Simulation summary

Calculations on As4 Ni2 Pd2 Ti1 Zr2 (space group Pm, #6) with PET-OMat-S+D3(BJ) (machine-learned potential) yield a lowest optical phonon at the zone centre (negative if imaginary) of 86.77 cm⁻¹.

With LDA, we obtain for Ca1 I4 In2 (space group C2/m, #12) a lowest optical phonon at the zone centre (negative if imaginary) of 29.52 cm⁻¹.

Calculations on As1 In2 P1 (space group P4̄m2, #115) with GFN1-xTB (tight binding) yield a lowest optical phonon at the zone centre (negative if imaginary) of 20.69 cm⁻¹.

Calculations on C₈H₈Br₄ (space group P2₁/c, #14) (P = 0.5 GPa) with HSE06+D3(BJ) yield a lowest optical phonon at the zone centre (negative if imaginary) of 29.69 cm⁻¹.

Calculations on Ag1 C2 Rb1 (space group P4₂/mmc, #131) with PBEsol yield a lowest optical phonon at the zone centre (negative if imaginary) of 29.82 cm⁻¹, a mean electronic relative permittivity of 3.416, a long-wavelength refractive index (mean over directions) of 1.848 and a birefringence (extraordinary less ordinary index) of -0.212.

With PBEsol, we obtain for BiSbO4 (space group I41/amd) a lowest optical phonon at the zone centre (negative if imaginary) of 28.46 cm⁻¹, a mean electronic relative permittivity of 5.641, a long-wavelength refractive index (mean over directions) of 2.375 and a birefringence (extraordinary less ordinary index) of 0.106.

With PET-OMat-S (machine-learned potential), we obtain for Ba5 Mg1 (space group P4/mmm, #123) a lowest optical phonon at the zone centre (negative if imaginary) of 27.92 cm⁻¹.

With PET-OMat-S (machine-learned potential), we obtain for In4Ga3P3As4 (space group R3m) a lowest optical phonon at the zone centre (negative if imaginary) of 28.43 cm⁻¹.

With AM05, we obtain for Ag2 F5 O1 Sb1 (space group Imm2, #44) a lowest optical phonon at the zone centre (negative if imaginary) of -34.31 cm⁻¹.

Calculations on C3 Fe6 N2 (space group R3̄m, #166) with MACE-MPA-0 (machine-learned potential) (remark: doubtful: it relaxed to a cell whose proportions differ from the given one's by over 8%) yield a lowest optical phonon at the zone centre (negative if imaginary) of 32.11 cm⁻¹.

With PBEsol, we obtain for Hg2 Na1 Sb2 Tl1 (space group P3̄m1, #164) a lowest optical phonon at the zone centre (negative if imaginary) of 30.55 cm⁻¹.

Calculations on Ge1 Li1 Lu1 Ni1 (space group F4̄3m, #216) with optB86b-vdW yield a lowest optical phonon at the zone centre (negative if imaginary) of 159.0 cm⁻¹.